According to r2SCAN meta-GGA, ullmannite-type BiIrSe has a density of 12.49 g/cm³, an energy above competing phases of -73 meV/atom and a cohesive energy of 4.30 eV/atom. As measured, it has a density of 12.82 g/cm³ (pyrite type, 298 K, ordered, X-ray density).

At the B3LYP level, Sn15GeO32 (#69) shows a density of 6.72 g/cm³ and an energy above competing phases of 14 meV/atom.

At the r²SCAN+rVV10 level, KZnScTe3 (#63) shows a density of 4.85 g/cm³, an energy above competing phases of 7 meV/atom and a cohesive energy of 3.55 eV/atom.

According to r²SCAN+rVV10, PbS2 (#140) has a density of 6.42 g/cm³, an energy above competing phases of 27 meV/atom and a cohesive energy of 3.51 eV/atom.

At the r2SCAN meta-GGA level, Sc2Ru (#139) shows a density of 5.33 g/cm³, an energy above competing phases of -15 meV/atom, a cohesive energy of 5.29 eV/atom and a states at Fermi level of 0.12 per eV per atom.

According to r²SCAN+rVV10, Pd3CuGa (#63) has a density of 10.93 g/cm³, an energy above competing phases of 4 meV/atom, a cohesive energy of 4.55 eV/atom and a states at Fermi level of 0.27 per eV per atom.

According to r2SCAN meta-GGA, La5In2Ge (#140) has a density of 6.42 g/cm³, an energy above competing phases of 25 meV/atom, a cohesive energy of 4.17 eV/atom and a states at Fermi level of 0.78 per eV per atom.

At the r²SCAN+rVV10 level, As2Te2S (#166) shows a density of 5.66 g/cm³, an energy above competing phases of 31 meV/atom and a cohesive energy of 2.88 eV/atom.

According to r2SCAN meta-GGA, Sr4Sn11IrO16 (#1) has a density of 5.95 g/cm³, an energy above competing phases of 216 meV/atom and a cohesive energy of 4.70 eV/atom.

At the r2SCAN meta-GGA level, Ag18Bi5WSe18 (#1) shows a density of 7.42 g/cm³, an energy above competing phases of 97 meV/atom and a cohesive energy of 2.93 eV/atom.

At the r2SCAN meta-GGA level, YPdGa5 (P4/mmm) shows a density of 7.02 g/cm³, an energy above competing phases of 25 meV/atom, a cohesive energy of 3.73 eV/atom and a states at Fermi level of 0.34 per eV per atom.

According to r2SCAN meta-GGA, Hg3TeS2 (#5) has a density of 7.71 g/cm³, an energy above competing phases of 30 meV/atom and a cohesive energy of 1.78 eV/atom.

According to r²SCAN+rVV10, CaNi4P3 (#123) has a density of 5.86 g/cm³, an energy above competing phases of 26 meV/atom, a cohesive energy of 4.82 eV/atom and a states at Fermi level of 0.58 per eV per atom.

According to r2SCAN meta-GGA, ZrTe4 (#124) has a density of 6.13 g/cm³, an energy above competing phases of 24 meV/atom, a cohesive energy of 3.61 eV/atom and a states at Fermi level of 0.20 per eV per atom.

At the r²SCAN+rVV10 level, HoIn15Sb16 (#8) (spin polarisation off) shows a density of 5.73 g/cm³.

At the r2SCAN meta-GGA level, PrIr2Zn4 (P42/mnm) shows a density of 10.93 g/cm³, an energy above competing phases of 48 meV/atom and a states at Fermi level of 0.37 per eV per atom.

At the r2SCAN meta-GGA level, Li5Ag4 (#139) shows a density of 5.25 g/cm³, an energy above competing phases of 12 meV/atom, a cohesive energy of 2.30 eV/atom and a states at Fermi level of 0.27 per eV per atom.

According to r²SCAN+rVV10, Cd2Ge2SbP3 (C2) has a density of 5.02 g/cm³, an energy above competing phases of 44 meV/atom and a cohesive energy of 3.11 eV/atom.

At the r²SCAN+rVV10 level, Cr15Ta16TeO88 (#160) shows a density of 5.10 g/cm³, an energy above competing phases of 12 meV/atom and a cohesive energy of 6.03 eV/atom.

At the r2SCAN meta-GGA level, Cs2K4Zn2O5 (#136) shows a density of 3.82 g/cm³, an energy above competing phases of -16 meV/atom and a cohesive energy of 3.10 eV/atom.

At the r2SCAN meta-GGA level, SrCaCdP2 (#36) shows a density of 4.01 g/cm³, an energy above competing phases of -28 meV/atom and a cohesive energy of 3.47 eV/atom.

At the r2SCAN meta-GGA level, Li2ZnF4 (P4122) shows a density of 3.59 g/cm³, an energy above competing phases of 7 meV/atom and a cohesive energy of 4.08 eV/atom.

According to r2SCAN meta-GGA, Ca3MgO4 (Pm-3m) has a density of 3.37 g/cm³, an energy above competing phases of 113 meV/atom and a cohesive energy of 5.46 eV/atom.

At the r²SCAN+rVV10 level, Sr3Ga2O6 (#139) shows a density of 5.59 g/cm³, an energy above competing phases of 3 meV/atom and a cohesive energy of 5.35 eV/atom.